GaAgSiTe4 in I-4, No. 82; r2SCAN; crystallographic density Dx: 5.45 g/cm3; ΔE vs. competing phases: 41 meV per atom; energy of cohesion: 2.98 eV/atom
RbCr5Te2Se6 in C2/m; r2SCAN; crystallographic density Dx: 5.36 g/cm3; ΔE vs. competing phases: 7 meV per atom; energy of cohesion: 3.56 eV/atom
Lu2NiCd in Fm-3m; PBE; crystallographic density Dx: 10.11 g/cm3; ΔE vs. competing phases: 111 meV per atom; energy of cohesion: 3.74 eV/atom; density of states at the Fermi energy: 0.62 per eV per atom
AlZnCsP2 in I-4m2, No. 119; r2SCAN; crystallographic density Dx: 3.92 g/cm3; ΔE vs. competing phases: -41 meV per atom; energy of cohesion: 3.16 eV/atom
SrLuCuS3 in Cmcm; r2SCAN+rVV10; crystallographic density Dx: 5.64 g/cm3; ΔE vs. competing phases: -51 meV per atom; energy of cohesion: 5.26 eV/atom
Tl3Sm in Pm-3m, No. 221; PBE; crystallographic density Dx: 11.37 g/cm3; ΔE vs. competing phases: -42 meV per atom; density of states at the Fermi energy: 0.51 per eV per atom
Fe4YAs2 in Pnnm, No. 58; r2SCAN; crystallographic density Dx: 7.24 g/cm3; ΔE vs. competing phases: 99 meV per atom; energy of cohesion: 4.53 eV/atom; density of states at the Fermi energy: 0.37 per eV per atom
Cr2SiO4 in Fddd; PBE+U; crystallographic density Dx: 4.00 g/cm3
GdLiS2 in R-3m, No. 166; r2SCAN; crystallographic density Dx: 4.53 g/cm3; ΔE vs. competing phases: -32 meV per atom; energy of cohesion: 4.95 eV/atom
perovskite SnCaO3; r2SCAN+rVV10; crystallographic density Dx: 5.60 g/cm3; ΔE vs. competing phases: -31 meV per atom; energy of cohesion: 5.42 eV/atom [expt.: density = 5.572 g/cm³ (perovskite type, X-ray cell volume)]
Ti2FeMnO6 in P1, No. 1; r2SCAN+U; crystallographic density Dx: 4.66 g/cm3; ΔE vs. competing phases: 0 meV per atom
Cr3Lu5O12 in Pmc21, No. 26; r2SCAN+U; crystallographic density Dx: 9.01 g/cm3; ΔE vs. competing phases: 39 meV per atom
ZrLiP in Pnma, No. 62; r2SCAN; crystallographic density Dx: 4.59 g/cm3; energy of cohesion: 4.62 eV/atom; density of states at the Fermi energy: 0.329 per eV per atom
CrCa3S4 in Cmce, No. 64; r2SCAN+rVV10; crystallographic density Dx: 2.91 g/cm3; ΔE vs. competing phases: 54 meV per atom; energy of cohesion: 4.87 eV/atom
Ir3Ta in P63/mmc, No. 194; PBE; crystallographic density Dx: 20.84 g/cm3; ΔE vs. competing phases: 12 meV per atom; energy of cohesion: 8.21 eV/atom; density of states at the Fermi energy: 0.37 per eV per atom [expt.: Ir3Ta (Pm-3m): density = 20.6 g/cm³ (approximate)]
BeNaAsO4 in I-4, No. 82; r2SCAN; crystallographic density Dx: 3.37 g/cm3; ΔE vs. competing phases: -64 meV per atom; energy of cohesion: 4.81 eV/atom
TiAgO3 in Pbcm, No. 57; r2SCAN; crystallographic density Dx: 5.55 g/cm3; ΔE vs. competing phases: 135 meV per atom; energy of cohesion: 5.14 eV/atom
SnPdF8 in C2, No. 5; r2SCAN; crystallographic density Dx: 4.89 g/cm3; ΔE vs. competing phases: 35 meV per atom; energy of cohesion: 3.40 eV/atom
PdAsPO6 in P312, No. 149; r2SCAN; crystallographic density Dx: 5.72 g/cm3; ΔE vs. competing phases: 109 meV per atom; energy of cohesion: 4.42 eV/atom
Cu2GdK3S4 in R-3m, No. 166; r2SCAN; crystallographic density Dx: 3.76 g/cm3; ΔE vs. competing phases: 20 meV per atom; energy of cohesion: 3.98 eV/atom
HfFe8Al4 in I4/mmm; r2SCAN; crystallographic density Dx: 6.96 g/cm3; ΔE vs. competing phases: 84 meV per atom; energy of cohesion: 4.64 eV/atom; density of states at the Fermi energy: 0.66 per eV per atom
Ca3ScPd12Ge2 in P21/m; r2SCAN; crystallographic density Dx: 8.31 g/cm3; ΔE vs. competing phases: 35 meV per atom; energy of cohesion: 4.44 eV/atom; density of states at the Fermi energy: 0.24 per eV per atom
VTiO4 in Cm, No. 8; r2SCAN+rVV10; crystallographic density Dx: 4.04 g/cm3; ΔE vs. competing phases: 42 meV per atom; energy of cohesion: 6.53 eV/atom
CuCaTeI in P3m1, No. 156; r2SCAN; crystallographic density Dx: 4.96 g/cm3; ΔE vs. competing phases: 77 meV per atom; energy of cohesion: 3.50 eV/atom